## rhombohedral ZnCoCm2O6 [R-3, #148]
r²SCAN+U results
in-plane (ab) electron effective mass: 1.8 m0
electron mass parallel to the c-axis: 2.7 m0